Al3Ir (#194), Cd incorporated on the Ir sublattice, doped with 5.56% cadmium by MVS (remark: doubtful: the cells may differ in a second way, such as a distortion that only some of them made, so their differences needn't come from the stated change) → D(E) averaged from about 0.4 eV below to about 0.4 eV above E_F 0.123 states/eV per atom
Nb3Ir (Pm-3n), Sn substituting for Ir, 1 in 8 by r2SCAN+SOC → D(E) averaged from about 0.4 eV below to about 0.4 eV above E_F 0.742 states/eV per atom
Sc8S (#189) by PBEsol → D(E) averaged from about 0.4 eV below to about 0.4 eV above E_F 1.208 states/eV per atom
Ti2Hf5C7 (#12), N incorporated on the C sublattice (site 2 of 4), 1-in-21 replacement by r²SCAN → D(E) averaged from about 0.4 eV below to about 0.4 eV above E_F 0.124 states/eV per atom
Cu3Al (I4/mmm), Pd substituting for Cu (site 2 of 2), 16.7% Pd by r2SCAN+rVV10 → D(E) averaged from about 0.4 eV below to about 0.4 eV above E_F 0.302 states/eV per atom
Ti3Sb (#140) by HISS → D(E) averaged from about 0.4 eV below to about 0.4 eV above E_F 0.661 states/eV per atom
In4YLa3 (#123) by r²SCAN → D(E) averaged from about 0.4 eV below to about 0.4 eV above E_F 0.615 states/eV per atom
VTi2ScO6 (#146) by PBEsol → D(E) averaged from about 0.4 eV below to about 0.4 eV above E_F 0.466 states/eV per atom, spin polarisation in the vicinity of the Fermi level -9.74 %, largest local spin magnetic moment μ_spin 1.652 μB
La2Ir3AgGa4 (P-4m2), neutral Ir vacancy (5-fold site), 30-atom cell by r²SCAN → D(E) averaged from about 0.4 eV below to about 0.4 eV above E_F 0.631 states/eV per atom
Co7Ag5Cu2 (P3m1) by LDA → D(E) averaged from about 0.4 eV below to about 0.4 eV above E_F 1.734 states/eV per atom, largest local spin magnetic moment μ_spin 0.000 μB
GaAl3Ru4Mn4Nb4 (#215) by OFR2 → D(E) averaged from about 0.4 eV below to about 0.4 eV above E_F 0.780 states/eV per atom, spin polarisation in the vicinity of the Fermi level -73.93 %, largest local spin magnetic moment μ_spin 1.021 μB
In4BaGe2 (#136), As incorporated on the Ge sublattice, 1-in-8 replacement by HSE06 → D(E) averaged from about 0.4 eV below to about 0.4 eV above E_F 0.414 states/eV per atom
Cu3YO4 (#223), neutral vacancy on the Cu sublattice, 32 atoms/cell by HSE06 (remark: doubtful: the average over energy may be far from the value at the Fermi level itself, and can even change the other way) → D(E) averaged from about 0.4 eV below to about 0.4 eV above E_F 0.286 states/eV per atom
FeCo5Ga2 (I4/mmm), Li substituting for Ga, 1 in 8 by r2SCAN+rVV10 → D(E) averaged from about 0.4 eV below to about 0.4 eV above E_F 0.517 states/eV per atom, spin polarisation in the vicinity of the Fermi level -40.41 %, net magnetic moment of the simulation cell (spin only) 43.16 μB, largest local spin magnetic moment μ_spin 3.047 μB
Sb2AsS2 (#12), Mn incorporated on the Sb sublattice (3-fold site), 1-in-12 replacement by rVV10 (remark: doubtful: the average over energy may be far from the value at the Fermi level itself, and can even change the other way) → D(E) averaged from about 0.4 eV below to about 0.4 eV above E_F 0.100 states/eV per atom, spin polarisation in the vicinity of the Fermi level 38.51 %
RhAuCu4 (F-43m), neutral Rh vacancy, 24-atom cell by r²SCAN → D(E) averaged from about 0.4 eV below to about 0.4 eV above E_F 0.418 states/eV per atom
Zr7As4 (#2), P incorporated on the As sublattice (site 4 of 4), 1-in-16 replacement by PBEsol → D(E) averaged from about 0.4 eV below to about 0.4 eV above E_F 0.705 states/eV per atom
TiZr3As4 (#156), neutral vacancy on the Ti sublattice, 32 atoms/cell by HSE06 → D(E) averaged from about 0.4 eV below to about 0.4 eV above E_F 0.348 states/eV per atom
AlZr3C2 MAX phase, Zn incorporated on the Al sublattice, 1-in-6 replacement by r2SCAN+D3(BJ)-ATM → D(E) averaged from about 0.4 eV below to about 0.4 eV above E_F 0.333 states/eV per atom
Y4AlCl5 (P-1), neutral Y vacancy (next to 2 Al and 4 Cl), 30-atom cell by r²SCAN → D(E) averaged from about 0.4 eV below to about 0.4 eV above E_F 0.334 states/eV per atom
FeUSi (#62), Zr incorporated on the U sublattice, doped with 25% zirconium by PBEsol → D(E) averaged from about 0.4 eV below to about 0.4 eV above E_F 1.380 states/eV per atom, spin polarisation in the vicinity of the Fermi level 12.53 %, net magnetic moment of the simulation cell (spin only) 1.271 μB, largest local spin magnetic moment μ_spin 0.652 μB
GaAuSc (#194), neutral vacancy on the Ga sublattice, 36 atoms/cell by r²SCAN → D(E) averaged from about 0.4 eV below to about 0.4 eV above E_F 0.490 states/eV per atom
Ir5ZrP (#123), neutral Ir-on-Zr antisite defect, 28 atoms/cell by r2SCAN+SOC → D(E) averaged from about 0.4 eV below to about 0.4 eV above E_F 0.601 states/eV per atom
Al3Ni2IrY3 (#157), neutral interstitial Al, 27 atoms/cell by vdW-DF2 → D(E) averaged from about 0.4 eV below to about 0.4 eV above E_F 0.619 states/eV per atom